DFT results

| formula | space group | system | theory | remark | result |
|---|---|---|---|---|---|
| Na2Pd2In | P2_1/m | no spin | r2SCAN+rVV10 | - | density 6.05 g/cm³; cohesive energy 3.06 eV/atom; states at Fermi level 0.357 per eV per atom |
| Ni3Al4O9 | C2/m | - | r2SCAN | - | bulk modulus 208 GPa |
| Fe5Co9NiSi5 (010) | Imm2 | - | r2SCAN | on the FeCo2Si side of (010), O next to Fe, H to Co and Fe | barrier to splitting adsorbed H2O in r2SCAN 0.68 eV; barrier to splitting gaseous H2O in r2SCAN 0.14 eV; transition-state energy for splitting H2O in r2SCAN 0.14 eV |
| BaHgSe2 | Pnma | (012) surface | r2SCAN+rVV10 | - | surface energy 0.54 J/m2 |
| In3Se | R-3m | - | r2SCAN+rVV10 | - | net magnetic moment 0.00 μB/atom |
| IrTa7Nb7ReO40 (001) | P1 | - | r2SCAN | - | surface energy 0.73 J/m2 |
| Mo6Os7Pt2N3 | Cm | - | r2SCAN | - | volume 13.1 Å³/atom |
| Ag5AlTe4 | P1 | - | r2SCAN+rVV10 | - | volume 26.6 Å³/atom |
| Ni3GeSe2 | P6_3/mmc | - | r2SCAN | - | formation energy -0.23 eV/atom |
| CaAl2ThO6 | P21/m | - | r2SCAN | - | density 6.67 g/cm³; energy above competing phases 28 meV/atom; cohesive energy 6.78 eV/atom |
| Sm2BiSb (10-10) | P6_3/mmc | - | r2SCAN | - | work function 4.13 eV |
| Rb2Tl2Hf5O12 | P-3 | - | r2SCAN+rVV10 | - | formation energy -3.02 eV/atom |